At the r2SCAN+U level, MgVSiO₅ (P1) shows a Neel temperature of 9.6 K, a mean field temperature of 14 K, a Curie Weiss temperature of 9.2 K, a magnon bandwidth of 12 meV, a fastest magnon speed of 0.97 km/s and a slowest magnon speed of 0.56 km/s.

According to r2SCAN+rVV10, MgSn₃Te₄ (P4/mmm) has an interband ε2 (3 eV) of 19 and an interband ε2 (5 eV) of 3.8.

According to r2SCAN shifted to the HSE06 gap, Li₅OsO₆ (C2/m) has a refractive index at 589 nm (along b) of 0.17, a refractive index at 589 nm (along a) of 1.50 and a refractive index at 589 nm (perpendicular to the ab plane) of 2.38.

According to r²SCAN, SrPd₂As (Pnma) has an energy of formation of -0.82 eV per atom.

At the r²SCAN level, Hf4GaSnC2 (P-6m2) shows an interband ε2 (3 eV) of 13 and an interband ε2 (5 eV) of 9.3.

At the r²SCAN level, MnRh8Pt2 (C2/m) shows a field gradient Vzz (Mn) of -0.23 ×10²¹ V/m², a field gradient's asymmetry (Mn) of 0.65, a quadrupole coupling size (Mn) of 1.86 MHz and a highest NQR line (Mn) of 0.521 MHz.

According to r²SCAN, KRhF6 (R-3) has a largest spin moment within a sphere of 1.00 μB.

At the r²SCAN level, SmPdGa (Pnma) shows a colour CIELAB (L*) of 77, a colour CIELAB (a*) of 4, a colour CIELAB (b*) of 9 and a colour CIELAB (C*) of 10.

At the r2SCAN+rVV10 level, C₁₀H₁₂N₂O₄Zn (P2/c) shows an electron density of states mass of 7.6 m_e, an effective density of conduction states at 300 K of 5.3e+20 per cm³, a distance to the next conduction band of 0.00 eV, a hole mass of 8.1 m_e, a hole density of states mass of 7.4 m_e and an effective density of valence states at 300 K of 5e+20 per cm³.

According to r²SCAN, ZrCo2GaAl4 (I4/mmm) has a magnetisation of 0.045 T and a spin polarisation at Fermi level of 19 %.

According to r²SCAN, U₂SbN₂ (I4/mmm) has an absorption of a small sphere in water (400 to 700 nm) of 12 μm²/μm³ and an absorption of a small sphere in water (700 to 1350 nm) of 4.9 μm²/μm³.

At the r²SCAN level, HfZrMnRu (P4mm) shows an energy of formation of -0.38 eV per atom.

According to HSE06, Ni₄AmO₈ (C2/m) has a calculated band gap of 1.57 eV.

According to r2SCAN+rVV10, Li(H₂Se)(SeH) (C2/m) has a field gradient Vzz (Li) of 0.053 ×10²¹ V/m², a field gradient's asymmetry (Li) of 0.88, a quadrupole coupling size (Li) of 0.051 MHz and a highest NQR line (Li) of 0.029 MHz.

According to r2SCAN+rVV10, ReO₂Br₂ (I4/mmm) has a sizes of spin moments (with spin-orbit coupling, Re) of 0.19 μB.

At the r2SCAN+rVV10 level, K2Ce2PuSe6 (C2/m) shows an electrons per atom (filled shells, Pu 5f) of 5.2, a band centre from the Fermi level (filled shells, Pu 5f) of -1.23 eV, an electrons per atom (filled shells, Se 4p) of 4.6 and a band centre from the Fermi level (filled shells, Se 4p) of -2.21 eV.

According to r2SCAN+U, C-type CrP₃O₉ (Cc) has a bulk modulus of 63 GPa.

According to r²SCAN, Y₂Ru₂Ge (C2/c) has a field gradient Vzz (Y) of 8.91 ×10²¹ V/m², a field gradient's asymmetry (Y) of 0.80, a field gradient Vzz (Ru) of -6.40 ×10²¹ V/m², a field gradient's asymmetry (Ru) of 0.55, a quadrupole coupling size (Ru) of 71.2 MHz and a highest NQR line (Ru) of 20.3 MHz.

According to r2SCAN+rVV10 shifted to the HSE06 gap, TlCdSeCl (P3m1) has a calculated onset above band gap of 0.13 eV, an onset of direct absorption at 10 per μm of 3.11 eV, a direct absorption at 589 nm of 0.00 per μm and an efficiency of an ideal solar cell 0.5 μm thick by direct absorption of 12.2 %.

At the r2SCAN+rVV10 level, InSn₂Se₄ (I4̄2d) shows a shear modulus of 16.4 GPa, a Young's modulus of 42.8 GPa, a Poisson ratio of 0.31, a density of 5.67 g/cm³, a hydrostatic bulk modulus of 36.0 GPa and a universal anisotropy index of 0.85.

According to r²SCAN, Li₄Ca₅Pt₄ (I4/m) has a volume of 21.2 Å³ per atom.

At the r²SCAN level, Sr₂Ag₃InSn₄ (P4̄m2) shows a mean interband ε2 from 800 to 2500 nm of 20.

According to r²SCAN, IrAu₂Zn₆ (C2/m) has an elastic constant (C46) of 3.7 GPa.

At the r²SCAN level, Zr3PdAu2Al3 (P-62m) shows a field gradient Vzz (Zr) of -6.95 ×10²¹ V/m², a field gradient's asymmetry (Zr) of 0.85, a quadrupole coupling size (Zr) of 29.6 MHz, a highest NQR line (Zr) of 8.01 MHz, a field gradient Vzz (Pd) of -4.24 ×10²¹ V/m² and a field gradient's asymmetry (Pd) of 0.00.

According to r²SCAN, Ti₄Zn₂N (Fd3̄m) has an elastic constant (C11) of 273 GPa, an elastic constant (C12) of 97.2 GPa and an elastic constant (C44) of 62.4 GPa.

At the r²SCAN level, CeAgOTe (P4/nmm) shows a volume of 21.9 Å³ per atom.

According to r²SCAN, CrCuAl₂ (P4/mmm) has an interband ε2 (0.5 eV) of 54, an interband ε2 (0.75 eV) of 37, an interband ε2 (1 eV) of 23, an interband ε2 (1.25 eV) of 22, an interband ε2 (1.5 eV) of 20 and an interband ε2 (2 eV) of 19.

According to r²SCAN, Ca₂PtAu (Amm2) has a volume of 23.9 Å³ per atom.

At the r²SCAN level, EuAsO₄ (I4₁/amd) shows an electrons per atom (filled shells, Eu 5d) of 1.1, a band centre from the valence band top (filled shells, Eu 5d) of -2.92 eV, an electrons per atom (filled shells, Eu 4f) of 6.1, a band centre from the valence band top (filled shells, Eu 4f) of -0.88 eV, an electrons per atom (filled shells, As 4s) of 0.5 and a band centre from the valence band top (filled shells, As 4s) of -8.04 eV.

At the r²SCAN level, T2-W₅SiB₂ shows a states at the Fermi level per eV per atom of its element (W 5d) of 0.66, a states at the Fermi level per eV per atom of its element (Si 3p) of 0.080 and a states at the Fermi level per eV per atom of its element (B 2p) of 0.11.

At the r²SCAN level, Sc₅Pd₄In (P4/mmm) shows a reflectance (450 nm) of 27 %, a reflectance (550 nm) of 43 %, a reflectance (633 nm) of 52 % and a reflectance (650 nm) of 53 %.

According to HSE06, PtRu2O6 (P-3m1) has a calculated band gap of 1.41 eV.